[DFT (LDA)] Ni₂CuSn in P4/mmm: ΔE_f = -0.2 eV/atom
[BEEF-vdW] Lu₂Co₃NiSi₄ in I2₁2₁2₁: DOS within ~0.4 eV of E_F = 0.649 states/eV per atom
[DFT (LDA)] LuAgOSe in P4/nmm: atomic volume = 17 Å^3/atom
[DFT-PBEsol] Ga3Al5PAs7 in Pm, -1.6% uniaxial strain along [001]: harmonic average of the effective mass of holes over crystal directions = 0.195 m_0, strain-induced change in total energy = 2.330 meV/atom, uniaxial tensile stress (negative in compression) = -2.022 GPa